When the gas-phase ion-pair formation e⁻ + ZrFCl2 → ZrFCl⁺ + Cl⁻ + e⁻ is calculated with B2GP-PLYP-D3(BJ)//ωB97X-D3(BJ) (remark: not checked against measurements), the 0 K thermochemical limit for the reaction is 9.07 eV. We ran r2SCAN-D4//ωB97X-D3(BJ) on the gas-phase dissociative ionization e⁻ + Ti(OiPr)4 → Ti(OiPr)3 + OiPr⁺ (rearranged) + 2 e⁻ (remark: not checked against measurements) and found that its 0 K thermochemical limit for the reaction is 9.88 eV. We ran ωB97M-V//ωB97X-D3(BJ) on the electron-induced dipolar dissociation of gaseous AlFCl into Cl⁻ and AlF⁺ (remark: not checked against measurements) and found that its 0 K thermochemical limit for the reaction is 8.89 eV. We ran ωB97M-V//ωB97X-D3(BJ) on the CO⁺ + Ru(CO)2(PH3) + 2e⁻ fragmentation channel of gas-phase Ru(CO)3(PH3) under electron impact (remark: not checked against measurements) and found that its 0 K thermochemical limit for the reaction is 15.89 eV. We ran r2SCAN-D4//ωB97X-D3(BJ) on the gas-phase dissociative ionization e⁻ + Si(CH2Ph)Cl3 → Si(CH2Ph)Cl2⁺ (rearranged) + Cl + 2 e⁻ (remark: not checked against measurements) and found that its 0 K thermochemical limit for the reaction is 11.45 eV. We ran PBE0-D3(BJ)//ωB97X-D3(BJ) on the gas-phase electron-impact dissociative ionization e + WHF4 → WHF3⁺ + F + 2e (remark: not checked against measurements) and found that its 0 K thermochemical limit for the reaction is 13.43 eV. We ran r2SCAN-D4//ωB97X-D3(BJ) on the reaction NbCl5(CO)(g) + e⁻ → NbCl4(CO)(g) + Cl⁻(g) (remark: not checked against measurements) and found that its 0 K thermochemical limit for the reaction is -0.56 eV. We ran B2GP-PLYP-D3(BJ)//ωB97X-D3(BJ) on the gas-phase dissociative ionization e⁻ + GaMe2(CH2SiMe3) → GaMe2⁺ + CH2SiMe3 + 2 e⁻ (remark: not checked against measurements) and found that its 0 K thermochemical limit for the reaction is 9.19 eV. When the gas-phase dissociative electron attachment e⁻ + Ti(iPr)(OMe)3 → Ti(iPr)(OMe)2⁻ + OCH3 is calculated with ωB97M-V//ωB97X-D3(BJ) (remark: not checked against measurements; a ground state's spin is unsure), the 0 K thermochemical limit for the reaction is 4.07 eV. We ran r2SCAN-D4//ωB97X-D3(BJ) on the gas-phase ion-pair formation e⁻ + Al(nPr)Cl → AlCl⁻ + nPr⁺ (rearranged) + e⁻ (remark: not checked against measurements) and found that its 0 K thermochemical limit for the reaction is 8.32 eV. We ran PBE0-D3(BJ)//ωB97X-D3(BJ) on the gas-phase ion-pair formation e⁻ + RuCpEt → RuCp⁺ + C2H5⁻ + e⁻ (remark: not checked against measurements) and found that its 0 K thermochemical limit for the reaction is 9.16 eV. We ran ωB97M-V//ωB97X-D3(BJ) on the gas-phase dissociative ionization e⁻ + AlH3(AsH3) → AlH2(AsH3) + H⁺ + 2 e⁻ (remark: not checked against measurements) and found that its 0 K thermochemical limit for the reaction is 17.14 eV. We ran r2SCAN-D4//ωB97X-D3(BJ) on the gas-phase dissociative ionization e⁻ + AlMeCl2 → AlMeCl⁺ + Cl + 2 e⁻ (remark: not checked against measurements) and found that its 0 K thermochemical limit for the reaction is 12.09 eV. When the electron-induced dipolar dissociation of gaseous MoCl2Br into Br⁻ and MoCl2⁺ is calculated with ωB97M-V//ωB97X-D3(BJ) (remark: not checked against measurements), the 0 K thermochemical limit for the reaction is 8.69 eV. When the reaction RhH(PF3)4(g) + e⁻ → RhH(PF3)3(g) + PF3⁻(g) is calculated with PBE0-D3(BJ)//ωB97X-D3(BJ) (remark: not checked against measurements), the 0 K thermochemical limit for the reaction is 1.62 eV. When the gas-phase dissociative electron attachment e⁻ + Ti(SMe)4 → Ti(SMe)3⁻ (rearranged) + SMe is calculated with ωB97M-V//ωB97X-D3(BJ) (remark: not checked against measurements; far from the other functionals), the 0 K thermochemical limit for the reaction is 1.21 eV. We ran r2SCAN-D4//ωB97X-D3(BJ) on the gas-phase dissociative electron attachment e⁻ + Ga(PH3) → Ga⁻ + PH3 (remark: not checked against measurements; an atom's spin-orbit lowering may be too small) and found that its 0 K thermochemical limit for the reaction is -0.04 eV. When the gas-phase ion-pair formation e⁻ + HfMeCl3 → HfCl3⁺ + CH3⁻ + e⁻ is calculated with B2GP-PLYP-D3(BJ)//ωB97X-D3(BJ) (remark: not checked against measurements), the 0 K thermochemical limit for the reaction is 11.16 eV. When the gas-phase dissociative ionization e⁻ + SnMe3(OH) → SnMe3⁺ + OH + 2 e⁻ is calculated with CCSD(T)//ωB97X-D3(BJ) (remark: not checked against measurements), the 0 K thermochemical limit for the reaction is 10.52 eV. When the gas-phase dissociative ionization e⁻ + GeH3Et → GeH3 + C2H5⁺ + 2 e⁻ is calculated with CCSD(T)//ωB97X-D3(BJ) (remark: not checked against measurements), the 0 K thermochemical limit for the reaction is 11.28 eV. We ran PBE0-D3(BJ)//ωB97X-D3(BJ) on the electron-induced dipolar dissociation of gaseous HfCl4(C2H4) into Cl⁻ and HfCl3(C2H4)⁺ (remark: not checked against measurements) and found that its 0 K thermochemical limit for the reaction is 7.68 eV. When the gas-phase dissociative ionization e⁻ + GeMe2Br2 → GeMe2Br + Br⁺ + 2 e⁻ is calculated with r2SCAN-D4//ωB97X-D3(BJ) (remark: not checked against measurements), the 0 K thermochemical limit for the reaction is 15.41 eV. When the gas-phase dissociative ionization e⁻ + Ga(NMe3) → Ga⁺ + NMe3 + 2 e⁻ is calculated with ωB97M-V//ωB97X-D3(BJ) (remark: not checked against measurements), the 0 K thermochemical limit for the reaction is 6.35 eV. We ran ωB97M-V//ωB97X-D3(BJ) on the gas-phase dissociative electron attachment e⁻ + SiMe2(vinyl) → SiMe(vinyl) + CH3⁻ (remark: not checked against measurements) and found that its 0 K thermochemical limit for the reaction is 2.47 eV. We ran B2GP-PLYP-D3(BJ)//ωB97X-D3(BJ) on the gas-phase dissociative electron attachment e⁻ + WF5(OEt) → WF5⁻ + OEt (remark: not checked against measurements; a structure keeps a stray imaginary mode) and found that its 0 K thermochemical limit for the reaction is 1.83 eV. When the dissociative (e,2e) reaction of gas-phase AsN yielding As⁺ and atomic N (parent molecule: arsenic mononitride) is calculated with CCSD(T)//ωB97X-D3(BJ) (remark: an atom's spin-orbit lowering may be too small), the 0 K thermochemical limit for the reaction is 14.55 eV. When the Br-loss channel forming PdO⁻ in DEA to gaseous PdOBr is calculated with CCSD(T)//ωB97X-D3(BJ) (remark: not checked against measurements), the 0 K thermochemical limit for the reaction is 0.79 eV. When the H⁻ + Au channel in DEA to gaseous AuH is calculated with B2GP-PLYP-D3(BJ)//ωB97X-D3(BJ) (remark: not checked against measurements), the 0 K thermochemical limit for the reaction is 2.44 eV. We ran ωB97M-V//ωB97X-D3(BJ) on the gas-phase dissociative ionization e⁻ + PhOMe → Ph⁺ + OCH3 + 2 e⁻ (parent molecule: anisole) and found that its 0 K thermochemical limit for the reaction is 12.38 eV. When the gas-phase dissociative ionization e⁻ + HfF2Cl → HfF2 + Cl⁺ + 2 e⁻ is calculated with CCSD(T)//ωB97X-D3(BJ) (remark: not checked against measurements; the spin-orbit correction may lower a closed shell slightly too much), the 0 K thermochemical limit for the reaction is 17.81 eV. We ran B2GP-PLYP-D3(BJ)//ωB97X-D3(BJ) on the gas-phase ion-pair formation e⁻ + Ru(allyl)Br(CO) → Ru(allyl)(CO)⁺ + Br⁻ + e⁻ (remark: not checked against measurements) and found that its 0 K thermochemical limit for the reaction is 7.37 eV. We ran B2GP-PLYP-D3(BJ)//ωB97X-D3(BJ) on the gas-phase dissociative ionization e⁻ + GeH2MeCl → GeH2Cl⁺ + CH3 + 2 e⁻ (remark: not checked against measurements) and found that its 0 K thermochemical limit for the reaction is 11.29 eV.